DFT results

GGA-PBEsol predicts that VAu in P2_1/m has a minimum interatomic distance of 2.470 Å. r²SCAN gives Sc7Ga5Ge6O30 in P1 a heat of formation of -2.6 eV/atom. r²SCAN predicts that Co2Pt2Ni3(100) in C2/m (film thickness 8.0 Å) has a vacuum work function of 4.5 eV. HSE predicts that ScCu2AlGa2 in Cccm (remark: doubtful: the cell and its end members may not have kept one structure) has a ScCu2Al3–ScCu2Ga3 mixing energy (P6/mmm endmembers as reference) of -12.07 meV atom⁻¹.